Simulation summary

MgZnO2 (P-4m2), N substitutional on O (N(O)), substitution level 1/16; DFT (PBEsol); net spin moment of the cell 1 μB; largest spin moment on one atom 0.637 μB